Calculations on TiRe2Mo in #225 with r2SCAN yield a heat of formation of -0.34 eV atom⁻¹.
Calculations on Li2BaAsP in #107 with PBEsol (remark: without LO-TO splitting) yield a maximum zone-center phonon frequency (no LO-TO splitting) of 385 cm⁻¹.